## tetragonal Ba2Pd4P2SbAs (I4mm)
optB86b-vdW results
remark: doubtful: it includes the strain energy of another functional's geometry
mixing energy relative to BaPd2PAs and BaPd2PSb in the P4mm structure: 9.155 meV/atom